First-principles data

Within hybrid DFT (HSE06), the hydrogen–vacancy complex (H_i–Vac_O) in zircon-type ZrSiO4 (charge -2, spin 1/2, about C1 symmetry, nucleus: O with 1 Si at 1.72 Å and 2 Zr at 2.11 to 2.23 Å, 3.81 Å from the atom with the most spin) is found to have a principal ¹⁷O hyperfine value (smallest in size) of -14.5 MHz, a principal ¹⁷O hyperfine value (middle in size) of -14.6 MHz, a principal ¹⁷O hyperfine value (largest in size) of -19.9 MHz and a core-polarization part of the isotropic ¹⁷O hyperfine coupling of 1.02 MHz.

The vacancy–lanthanum complex (Vac_O–La_Zr) in monoclinic ZrO2 (charge -2, spin 1/2, on the O site with 3 Zr at a mean 2.09 Å, about C1 symmetry, nucleus: O with 3 Zr at 2.06 to 2.14 Å, 3.72 Å from the atom with the most spin) was studied in hybrid DFT (HSE06), where its principal ¹⁷O hyperfine value (smallest in size) equals -12.0 MHz, its principal ¹⁷O hyperfine value (middle in size) equals -12.4 MHz, its principal ¹⁷O hyperfine value (largest in size) equals -20.6 MHz and its core-polarization part of the isotropic ¹⁷O hyperfine coupling equals 1.91 MHz.

Within hybrid DFT (HSE06), Ti on Hf's site in HfO2 [Pca21] (charge +2, spin 1, about C1 symmetry, nucleus: O with 1 Ti at 2.07 Å, 2 Hf at 2.14 to 2.31 Å and 1 O at 2.24 Å, 2.62 Å from the atom with the most spin) (remark: a lower, rearranged state exists; the electron may be partly the host's own) is found to have a principal ¹⁷O hyperfine value (smallest in size) of 1.24 MHz, a principal ¹⁷O hyperfine value (middle in size) of 9.26 MHz, a principal ¹⁷O hyperfine value (largest in size) of -111 MHz and a core-polarization part of the isotropic ¹⁷O hyperfine coupling of 36.7 MHz.

Mg on Hf's site next to W on Hf's site in HfZrO4 [Pc] (polar orthorhombic phase, Hf and Zr in alternate (001) planes, charge -2, spin 1, about C1 symmetry, nucleus: O with 1 W at 2.09 Å, 2 Zr at 2.16 to 2.25 Å and 1 Hf at 2.24 Å, 2.09 Å from the atom with the most spin) was studied in hybrid DFT (HSE06), where its principal ¹⁷O hyperfine value (smallest in size) equals 0.69 MHz, its principal ¹⁷O hyperfine value (middle in size) equals -1.74 MHz, its principal ¹⁷O hyperfine value (largest in size) equals 5.30 MHz and its core-polarization part of the isotropic ¹⁷O hyperfine coupling equals 1.30 MHz.

Within hybrid DFT (HSE06), the zinc–nitrogen complex (Zn_Al–N_O) in α-Al2O3 (charge -1, spin 1/2, about C1 symmetry, nucleus: O with 4 Al at 1.85 to 1.99 Å, 2.63 Å from the atom with the most spin) is found to have a principal ¹⁷O hyperfine value (smallest in size) of -5.57 MHz, a principal ¹⁷O hyperfine value (middle in size) of -5.60 MHz, a principal ¹⁷O hyperfine value (largest in size) of -23.1 MHz and a core-polarization part of the isotropic ¹⁷O hyperfine coupling of 4.48 MHz.

Lanthanum-site yttrium in hexagonal La2O3 [P-3m1] (charge +1, spin 1/2, about C1 symmetry, nucleus: O with 1 Y at 2.26 Å and 3 La at 2.38 to 2.52 Å, 2.96 Å from the atom with the most spin) was studied in hybrid DFT (HSE06), where its principal ¹⁷O hyperfine value (smallest in size) equals 2.22 MHz, its principal ¹⁷O hyperfine value (middle in size) equals 2.39 MHz, its principal ¹⁷O hyperfine value (largest in size) equals -25.4 MHz and its core-polarization part of the isotropic ¹⁷O hyperfine coupling equals 7.88 MHz.

N on O's site next to Zn on Sn's site in rutile SnO2 [P42/mnm] (charge -2, spin 1/2, about C2v symmetry, nucleus: O with 3 Sn at 2.02 to 2.10 Å, 2.7 Å from the atom with the most spin) was studied in hybrid DFT (HSE06), where its principal ¹⁷O hyperfine value (smallest in size) equals 6.04 MHz, its principal ¹⁷O hyperfine value (middle in size) equals 9.08 MHz, its principal ¹⁷O hyperfine value (largest in size) equals 10.1 MHz and its core-polarization part of the isotropic ¹⁷O hyperfine coupling equals 0.12 MHz.

Within hybrid DFT (HSE06), the titanium–scandium complex (Ti_Mg–Sc_Mg) in MgO (magnesium oxide) (charge +1, spin 1, about C2v symmetry, nucleus: O with 6 Mg at 2.08 to 2.11 Å, 4.7 Å from the atom with the most spin, mean of 2 alike) is found to have a principal ¹⁷O hyperfine value (smallest in size) of -0.31 MHz, a principal ¹⁷O hyperfine value (middle in size) of -0.31 MHz, a principal ¹⁷O hyperfine value (largest in size) of -0.73 MHz and a core-polarization part of the isotropic ¹⁷O hyperfine coupling of 0.03 MHz.

Within hybrid DFT (HSE06), the calcium–aluminum complex (Ca_Ga–Al_Ga) in monoclinic Ga2O3 (charge 0, spin 1/2, on the Ga site with 6 O at a mean 2.00 Å and the Ga site with 6 O at a mean 2.00 Å, about C1 symmetry, nucleus: O with 2 Ga at 1.87 to 1.88 Å and 1 Al at 1.90 Å, 2.6 Å from the atom with the most spin) is found to have a principal ¹⁷O hyperfine value (smallest in size) of -2.45 MHz, a principal ¹⁷O hyperfine value (middle in size) of -2.79 MHz, a principal ¹⁷O hyperfine value (largest in size) of -41.7 MHz and a core-polarization part of the isotropic ¹⁷O hyperfine coupling of 10.8 MHz.

Within hybrid DFT (HSE06), the nitrogen–aluminum complex (N_O–Al_Si) in HfSiO4 [I41/amd] (charge +3, spin 1/2, about C1 symmetry, nucleus: O with 1 Si at 1.63 Å and 2 Hf at 2.11 to 2.33 Å, 2.85 Å from the atom with the most spin) is found to have a principal ¹⁷O hyperfine value (smallest in size) of -1.99 MHz, a principal ¹⁷O hyperfine value (middle in size) of -2.03 MHz, a principal ¹⁷O hyperfine value (largest in size) of -7.54 MHz and a core-polarization part of the isotropic ¹⁷O hyperfine coupling of 1.21 MHz.

The zirconium–aluminum complex (Zr_Y–Al_Y) in bixbyite Y2O3 (charge 0, spin 1/2, on the Y site with 6 O at a mean 2.28 Å and the Y site with 6 O at a mean 2.28 Å, about C1 symmetry, nucleus: O with 4 Y at 2.23 to 2.29 Å, 2.27 Å from the atom with the most spin) was studied in hybrid DFT (HSE06), where its principal ¹⁷O hyperfine value (smallest in size) equals -11.1 MHz, its principal ¹⁷O hyperfine value (middle in size) equals -11.4 MHz, its principal ¹⁷O hyperfine value (largest in size) equals -21.8 MHz and its core-polarization part of the isotropic ¹⁷O hyperfine coupling equals 2.20 MHz.

Zinc-site technetium in ZnO (zinc oxide) (charge +1, spin 2, about Cs symmetry, nucleus: O with 3 Zn at 1.99 to 2.01 Å and 1 Tc at 2.10 Å, 2.1 Å from the atom with the most spin) was studied in hybrid DFT (HSE06), where its principal ¹⁷O hyperfine value (smallest in size) equals -0.58 MHz, its principal ¹⁷O hyperfine value (middle in size) equals -1.63 MHz, its principal ¹⁷O hyperfine value (largest in size) equals 3.31 MHz and its core-polarization part of the isotropic ¹⁷O hyperfine coupling equals 0.46 MHz.

The zinc–zinc complex (Zn_In–Zn_In) in cubic In2O3 (charge -1, spin 1/2, on the In site with 6 O at a mean 2.18 Å and the In site with 6 O at a mean 2.19 Å, about C1 symmetry, nucleus: O with 1 Zn at 2.07 Å and 2 In at 2.25 Å, with the most spin) was studied in hybrid DFT (HSE06) (remark: this charge is never the stable one), where its principal ¹⁷O hyperfine value (smallest in size) equals 73.6 MHz, its principal ¹⁷O hyperfine value (middle in size) equals 74.0 MHz, its principal ¹⁷O hyperfine value (largest in size) equals -261 MHz and its core-polarization part of the isotropic ¹⁷O hyperfine coupling equals 97.3 MHz.

Within hybrid DFT (HSE06), silicon-site chromium in sinoite (Si2N2O) (charge -2, spin 2, about C1 symmetry, nucleus: O with 1 Si at 1.58 Å and 1 Cr at 1.90 Å, 1.9 Å from the atom with the most spin) is found to have a principal ¹⁷O hyperfine value (smallest in size) of -0.41 MHz, a principal ¹⁷O hyperfine value (middle in size) of 0.57 MHz, a principal ¹⁷O hyperfine value (largest in size) of 4.34 MHz and a core-polarization part of the isotropic ¹⁷O hyperfine coupling of 0.98 MHz.

Within hybrid DFT (HSE06), the copper–tin complex (Cu_i–Sn_Si) in low quartz (SiO2) (charge +2, spin 1/2, about C1 symmetry, nucleus: O with 1 Si at 1.67 Å, 1 Sn at 1.97 Å and 1 Cu at 2.09 Å, 2.09 Å from the atom with the most spin) is found to have a principal ¹⁷O hyperfine value (smallest in size) of -25.9 MHz, a principal ¹⁷O hyperfine value (middle in size) of -26.1 MHz, a principal ¹⁷O hyperfine value (largest in size) of -51.4 MHz and a core-polarization part of the isotropic ¹⁷O hyperfine coupling of 6.02 MHz.

Within hybrid DFT (HSE06), titanium-site chromium in tetragonal TiSrO3 (charge 0, spin 1, about C1 symmetry, nucleus: O with 1 Cr at 1.80 Å, 1 Ti at 2.14 Å and 4 Sr at 2.71 to 2.80 Å, 1.8 Å from the atom with the most spin) (remark: some of the distortion may be the host's own) is found to have a principal ¹⁷O hyperfine value (smallest in size) of 6.58 MHz, a principal ¹⁷O hyperfine value (middle in size) of -11.3 MHz, a principal ¹⁷O hyperfine value (largest in size) of 13.4 MHz and a core-polarization part of the isotropic ¹⁷O hyperfine coupling of -1.63 MHz.

Al on Ti's site next to N on O's site in anatase TiO2 [I41/amd] (charge +1, spin 1/2, about Cs symmetry, nucleus: O with 1 Al at 1.89 Å and 2 Ti at 1.90 to 1.96 Å, 2.66 Å from the atom with the most spin, mean of 2 alike) was studied in hybrid DFT (HSE06), where its principal ¹⁷O hyperfine value (smallest in size) equals -8.03 MHz, its principal ¹⁷O hyperfine value (middle in size) equals -8.17 MHz, its principal ¹⁷O hyperfine value (largest in size) equals -14.2 MHz and its core-polarization part of the isotropic ¹⁷O hyperfine coupling equals 1.28 MHz.

The silicon–fluorine complex (Si_Ge–F_O) in α-quartz GeO2 (charge 0, spin 1/2, about C1 symmetry, nucleus: O with 2 Ge at 1.73 to 1.78 Å, 1.78 Å from the atom with the most spin) was studied in hybrid DFT (HSE06) (remark: this charge is never the stable one), where its principal ¹⁷O hyperfine value (smallest in size) equals -75.0 MHz, its principal ¹⁷O hyperfine value (middle in size) equals -75.9 MHz, its principal ¹⁷O hyperfine value (largest in size) equals -120 MHz and its core-polarization part of the isotropic ¹⁷O hyperfine coupling equals 10.5 MHz.

The scandium–oxygen complex (Sc_Si–O_C) in 4H-SiC (4H polytype, charge 0, spin 1/2, on the hexagonal site of C and the quasi-cubic site of Si, about C1 symmetry, nucleus: O with 2 Si at 1.73 Å and 1 Sc at 2.05 Å, part of the defect, 2.54 Å from the atom with the most spin) was studied in hybrid DFT (HSE06), where its principal ¹⁷O hyperfine value (smallest in size) equals -94.2 MHz, its principal ¹⁷O hyperfine value (middle in size) equals -94.9 MHz, its principal ¹⁷O hyperfine value (largest in size) equals -128 MHz and its core-polarization part of the isotropic ¹⁷O hyperfine coupling equals 7.50 MHz.